First-principles data

r2SCAN ΔSCF run on wurtzite gallium nitride, substitutional zinc on the gallium site, charge -1, atom: Ga with 4 N at 1.91 to 1.96 Å, 3.2 Å from the defect (remark: such values missed their lab check, which had only other elements) finished: core-level Ga 2p binding-energy shift (relative to the perfect crystal) = -0.50 eV, initial-state part of the Ga 2p shift (relative to the perfect crystal) = -0.49 eV, final-state (screening) part of the Ga 2p shift (relative to the perfect crystal) = -0.01 eV
r2SCAN+rVV10 run on a free-standing (211) film of 2 cation layers cut from antipolar orthorhombic (Pbca) HfO2, indexed on a 10.0 × 5.2 × 5.0 Å cell, bare (remark: not checked against measurements) finished: mean cation Bader charge in cation layer 1 (counted from the surface, mean of both faces) = 2.63 e
r2SCAN molecular dynamics run on pristine tungsten (110) surface, one impact of a neutral 5 eV F atom, launched straight down at a 0 K slab, toward a spot 0.1 Å from the highest W atom, on a line 0.10 Å from a top W and 1.48 Å from another W 2.1 Å below the top (remark: not checked against measurements; one trajectory, not a mean) finished: exit angle of the reflected F (from the normal) = 9 degrees, scattering angle of the reflected F (from its incident direction) = 171 degrees
r2SCAN ΔSCF on r2SCAN+rVV10 geometries run on pristine CoSi₂(111) terminated by a complete Si–Co–Si triple layer, N atom (in C6H18N3Si; bonded to 2 C and Si) of reacted SiH(NMe2)3 (split into C6H18N3Si (on Co and Si) and H (on Co)), surface coverage 0.91 nm⁻² (remark: its lab check passed, but had no case like this; other products may be lower; the hole is probably overscreened in this small cell) finished: core-level N 1s binding energy (from the Fermi level, calibrated to one measured line) = 398.95 eV
RPBE run on RuAl (CsCl prototype), Σ3 (112)[1-10] symmetric tilt grain boundary, Ag on Ru site, areal solute density 1/0.87 nm⁻² (remark: not checked against measurements) finished: Rice-Wang change in the work of separation per solute atom (negative if embrittling) (solute at its most stable site on either fracture surface) = -1.42 eV
optB88-vdW//rev-vdW-DF2 run on HCl adspecies on the Si termination of tetragonal MoSi₂(112) (remark: the same calculation in rev-vdW-DF2 missed its lab check on binding energies) finished: harmonic free energy of adsorption at 10 Pa (200 °C) = 0.66 eV, harmonic free energy of adsorption at 10 Pa (300 °C) = 0.85 eV, harmonic free energy of adsorption at 10 Pa (400 °C) = 1.04 eV
r2SCAN run on amorphous indium gallium zinc oxide with an atomic ratio of In:Ga:Zn = 5:1:6, O atom (bonded to 4 In at 2.10 to 2.60 Å), defect-free quenched configuration #1 (remark: such values missed their lab check; a learned potential made the glass) finished: quadrupole coupling C_Q of ¹⁷O = 3.53 MHz, field-gradient asymmetry η = 0.23
B2GP-PLYP-D3(BJ)//ωB97X-D3(BJ) run on gaseous InF2Br, name: bromodifluoroindium (remark: not checked against measurements) finished: vertical ionization energy = 11.68 eV, adiabatic ionization energy = 11.00 eV, vertical electron affinity = 1.35 eV, adiabatic electron affinity = 2.44 eV, anion vertical detachment energy = 3.47 eV
HSE06-D3(BJ)//r2SCAN+rVV10 run on δ-ZnCl2(100), reaction Zn* + THF(g) → Zn(THF)* at a top Zn atom (originally bonded to 4 Cl), 1.82 nm² cell (remark: not checked against measurements) finished: reaction energy of the ligand's uptake = -0.64 eV
r2SCAN+rVV10 run on initially bare Al(111), after adsorbing 7.3 S per nm², 0.83 nm² cell (remark: a rebuilt layer, which a real surface needn't reach) finished: mean Bader charge before the modification (lifted surface Al bonded to 4 S of the added atoms) = 0.01 e, mean Bader charge after the modification (lifted surface Al bonded to 4 S of the added atoms) = 2.35 e, mean length of the intact back bonds to Al before the modification (lifted surface Al bonded to 4 S of the added atoms) = 2.820 Å, mean length of the intact back bonds to Al after the modification (lifted surface Al bonded to 4 S of the added atoms) = 3.218 Å
LC-ωPBE + transition-state theory with a kT/h prefactor run on In dangling bond (back-bonded to two P and one O) near the HfO₂/In-terminated InP(001) interface, 0.9 Å into the InP from interface 2, the lower cation-terminated (001) face of InP against HfO2, total charge 0, reaction: In• + H2 → In-H + H (remark: one path at one site in one model; the dangling bond's spin starts on another atom; the released atom ends up bonded, not free; not checked against measurements) finished: log10 of the zero-point-corrected forward rate per second (at 125 °C) = -10.3, log10 of the zero-point-corrected forward rate per second (at 400 °C) = -0.6, log10 of the zero-point-corrected reverse rate per second (at 125 °C) = 0.3, log10 of the zero-point-corrected reverse rate per second (at 400 °C) = 5.7
CCSD(T)//ωB97X-D3(BJ) run on gas-phase dissociative ionization e⁻ + SbMe2(NCO) → SbMe2 + NCO⁺ + 2 e⁻ (remark: not checked against measurements) finished: thermochemical threshold energy at 0 K = 15.24 eV
r2SCAN run on amorphous indium gallium zinc oxide with an atomic ratio of In:Ga:Zn = 1:2:1, Zn atom (bonded to 5 O at 1.97 to 2.28 Å), defect-free quenched configuration #2 (remark: such values missed their lab check; a learned potential made the glass) finished: quadrupole coupling C_Q of ⁶⁷Zn = 22.5 MHz, field-gradient asymmetry η = 0.87
rev-vdW-DF2 run on HexSH adsorbed on TiN(111), with a full layer of NH in the places of the next N, coverage 0.68 per nm², intact (remark: not checked against measurements; an idealized termination) finished: adsorption energy (negative if bound) = -0.63 eV
RPBE//r2SCAN+rVV10 run on hydroxylated wurtzite ZnO(0001) with 5.6×10¹⁴ cm⁻² bridging OH groups, reaction O-H* + GaCl3 → O-GaCl2* + HCl (first ligand exchange), slab model with a 1.08 nm² lateral cell (remark: r2SCAN+rVV10 missed its lab check on barriers; the polar slab has an unscreened field; the saddle may be that of another motion) finished: activation barrier (from an intermediate) = 1.79 eV, transition-state energy (relative to the separated reactants) = -0.58 eV, reverse barrier (from an intermediate) = 1.05 eV, overall barrier (largest rise from any state to a later one, desorption included) = 1.79 eV
r2SCAN+rVV10 run on lone sodium atom on a free-standing one-layer 1H-MoSe₂ membrane with one missing Se atom in the top face, adsorbed state for incidence from below (remark: this method missed its lab check) finished: height above the sheet's mid-plane = -3.73 Å
PBEsol ΔSCF on r2SCAN+rVV10 geometries run on pristine molybdenum (110) substrate, C atom (in CH3In; bonded to 3 H and In) of reacted InMe3 (split into CH3In (on Mo) and 2 × CH3 (on Mo)), surface coverage 0.89 nm⁻² (remark: not checked against measurements; other products may be lower; a charge-transfer final state, so the main line may lie higher) finished: core-level C 1s binding-energy shift (relative to C bonded to 3 H and In in gaseous InMe3, after adding the adsorbate-free surface's work function) = -1.07 eV
HSE06-D3(BJ)//r2SCAN+rVV10 run on amorphous SiO₂ surface with a coverage of 4.1 OH/nm², etch step (*O)2Si(OH)2 + H2O(g) → (*O)Si(OH)3 + *OH (H2O breaking the Si-O back bond; once the site has reacted with 1 H2O), Si center with Si-O distances of 1.61, 1.63, 1.63 and 1.63 Å before reaction, 1.63 Å bond cleaved, 1.45 nm² simulation cell (remark: not checked against measurements; one patch of a glass that a learned potential made; one site of one small amorphous model; the surface is metastable, as it has a lower form) finished: adsorption energy before reaction (negative if bound) = -0.72 eV, reaction energy (from the separated reactants to the product) = -0.18 eV, reaction energy (from the separated reactants to the product, at the best site found) = -0.34 eV
CCSD(T)//ωB97X-D3(BJ) run on the gas-phase dissociative ionization e⁻ + GaMe(tBu) → Ga(tBu)⁺ + CH3 + 2 e⁻ (remark: not checked against measurements) finished: thermochemical threshold energy at 0 K = 8.37 eV
r2SCAN run on amorphous InGaZnO4 of low density (5.53 g/cm³), In atom (bonded to 6 O; 3.59 Å from the defect) at an O vacancy holding one H (charge -1; as H on metal; the missing O was bonded to 3 In and 1 Ga; nearest metals Zn at 1.4 Å, In at 1.8 Å, In at 2.3 Å, Ga at 3.0 Å and Ga at 3.5 Å) (remark: such values missed their lab check, which had only other elements; a learned potential made the glass; metals trap two of the electrons, and in HSE06 such forms are almost never as stable as charge +1; includes a lasting rearrangement of the glass) finished: quadrupole coupling C_Q of ¹¹⁵In = -123 MHz, field-gradient asymmetry η = 0.26
one-shot HSE06 on r2SCAN+rVV10 orbitals and geometries run on freestanding (100)-oriented Hf₀.₅Zr₀.₅O₂ thin film 7 cation layers thick, cut from the ferroelectric orthorhombic Pca2_1 phase, polarization along the c axis, alternating Hf/Zr layers, bare surfaces (remark: not checked against measurements) finished: surface energy (mean of both faces) = 1.45 J/m2, energy relative to the bulk monoclinic (P21/c) phase = 396.8 meV per cation, energy of the crystal that it was cut from relative to the bulk monoclinic (P21/c) phase = 66.1 meV per cation
B2GP-PLYP-D3(BJ)//ωB97X-D3(BJ) run on electron-induced dipolar dissociation of gaseous YCl₂Br into Br⁻ and YCl₂⁺ (remark: not checked against measurements) finished: thermochemical threshold energy at 0 K = 8.01 eV
PBEsol run on Σ5 (210)[001] symmetric tilt grain boundary of Cu3Au-type Al₃Sc with substitutional Cl on Al sites, 0.89 at/nm² of solute (remark: not checked against measurements) finished: segregation energy from the same sort of site in bulk Al3Sc (negative if bound) (most stable site) = -1.29 eV
ωB97M-V/SMD//B3LYP-D4 run on aqueous-phase reaction of HCl with Si(SiH₃)₂(OH)-SiH₃ (Si cluster model) that breaks the Si-Si bond, 1 M pre-complexed etchant, +3 explicit H2O, direct reaction, no adduct formed (remark: this method missed its lab check) finished: gas-phase electronic part of the Gibbs energy barrier at 25 °C = 47.8 kJ/mol, continuum solvation part of the Gibbs energy barrier at 25 °C = 22.0 kJ/mol, zero-point part of the Gibbs energy barrier at 25 °C = 1.0 kJ/mol, thermal enthalpy part of the Gibbs energy barrier at 25 °C = 3.1 kJ/mol, entropic (-TΔS) part of the Gibbs energy barrier at 25 °C = 46.4 kJ/mol
scalar-relativistic ωB97M-V run on chromium–molybdenum neutral-atom pair in isolation, lowest potential curve found, separated-atom asymptote set to zero (remark: not checked against measurements) finished: interaction energy (2 Å apart) = -0.859 eV
r2SCAN+rVV10 run on amorphous SiO2 with one OH group to six Si (modelled as Si36O75H6), one CO molecule, at one cell's lowest site, centred 3.06 Å from the nearest atom of the undisturbed glass, closest contact C to H 2.16 Å, at rest (remark: the glass is a bond-switching model) finished: harmonic wavenumber of the guest with the glass held still (highest mode) = 2200 cm-1, harmonic wavenumber of the guest with the glass held still (2nd highest mode) = 200 cm-1, harmonic wavenumber of the guest with the glass held still (3rd highest mode) = 160 cm-1, harmonic wavenumber of the guest with the glass held still (4th highest mode) = 100 cm-1, harmonic wavenumber of the guest with the glass held still (5th highest mode) = 100 cm-1, harmonic wavenumber of the guest with the glass held still (6th highest mode) = 80 cm-1
DD-PBE0 run on F on O's site in amorphous In-Ga-Zn oxide (In:Ga:Zn = 10:1:1), at an O site originally bonded to In at 2.01 Å, In at 2.12 Å, In at 2.14 Å, Fermi level at the conduction band minimum, against ½F2 and ½O2 (remark: a learned potential made the glass; not checked against measurements; one site in one model) finished: formation energy (charge +1) = -1.12 eV, formation energy (charge -1) = -0.04 eV
r2SCAN + SOC + Boltzmann transport with a constant relaxation time run on NbPt3 [Pmmn], r2SCAN structure, axes a < c < b (remark: the same calculation in r2SCAN missed its lab check on Hall coefficients for a constant mean free path; so anisotropic that a polycrystal's value can lie far from the mean) finished: ordinary weak-field Hall coefficient at 295 K (negative if electron-like) (field along a) = 9.97 ×10⁻¹⁰ m³/C, ordinary weak-field Hall coefficient at 295 K (negative if electron-like) (field along b) = 7.03 ×10⁻¹⁰ m³/C, ordinary weak-field Hall coefficient at 295 K (negative if electron-like) (field along c) = 4.45 ×10⁻¹⁰ m³/C, ordinary weak-field Hall coefficient at 295 K (negative if electron-like) (averaged over directions) = 7.15 ×10⁻¹⁰ m³/C
r2SCAN run on AlN (wurtzite), Ca content 8.33% and Si content 8.33% of cation sites, film orientation (0001), -2% biaxial strain, Al₄₀Ca₄Si₄N₄₈ simulation cell, one quasi-random structure (remark: the same calculation in r2SCAN+rVV10 missed its lab check) finished: electromechanical coupling kt² = 3.5 %
rev-vdW-DF2 with HSE06 band edges run on bixbyite yttrium oxide, fluorine interstitial, atoms exchanged with reservoirs of the pure elements (remark: a lower state may be missing; not checked against measurements) finished: formation energy with Fermi level in mid gap = -3.61 eV, most stable charge with Fermi level in mid gap = -1 e
r2SCAN run on tetragonal (P42/nmc) HfO2 with Si on 6.25% of the cation sites, clamped to the polar phase's (111) plane at +3% biaxial strain, in its own lowest orientation, one quasi-random Hf30Si2O64 cell (remark: the same calculation in r2SCAN+rVV10 missed its lab check; the tetragonal cell is distorted, and is tetragonal only on average) finished: mean static permittivity (at fixed strain) = 26.6, static permittivity normal to the film (at fixed strain, with its fourfold axis at about 55° to the film's normal) = 22.5, lowest principal static permittivity (at fixed strain) = 19.9, middle principal static permittivity (at fixed strain) = 25.3, highest principal static permittivity (at fixed strain) = 34.7
transition-state theory on r2SCAN+rVV10 run on amorphous SiBCN with 8% H (modelled as Si28B24N54C8H10), reaction B-C + H2O → B-OH + H-C of one molecule with one B-C bond, at one 1.6 Å bond picked as typical, with the attacked B bonded to 2 N and 1 C, and the leaving C to 4 B at angles of 108°, 118° and 119° to the bond (remark: not checked against measurements; the glass is a bond-switching model; this glass's gap and easiest reactions may be those of defects; may be several orders of magnitude too high; no tunnelling or back reaction) finished: log10 of the rate constant in s⁻¹ (once the molecule is beside the bond, 25 °C) = -13.8, log10 of the rate per bond in s⁻¹ (in equilibrium with the gas at 1 bar, 25 °C) = -13.9